Simulation summary

amorphous InGaZnO4, O atom (bonded to 1 In, 1 Ga and 2 Zn; 2.81 Å from the defect) at an O vacancy holding one H (charge -1; as H on metal; the missing O was bonded to 1 In and 3 Zn; nearest metals In at 1.4 Å, Zn at 2.2 Å, Zn at 2.4 Å, Zn at 3.0 Å and In at 3.2 Å) | LAK on r²SCAN geometries (remark: such values missed their lab check; a learned potential made the glass; metals trap two of the electrons, and in HSE06 such forms are almost never as stable as charge +1; includes a lasting rearrangement of the glass) | quadrupole coupling C_Q of ¹⁷O: -3.09 MHz